Calculated properties

crystal & system & method & remark & mean Cl-Ge ICOHP for added chlorine bonded to 1 Ge [eV] & mean Cl-Ge bond order (ICOBI) for added Cl bonded to 1 Ge \\
\hline
germanium (100) surface, initially bare with p(2×2) buckled dimers, with 12.5 × 10¹⁴ Cl atoms/cm² adsorbed & 1.28 nm² cell & r²SCAN+rVV10 & a rebuilt layer, which a real surface needn't reach; from a provisional projection & -6.25 & 0.87 \\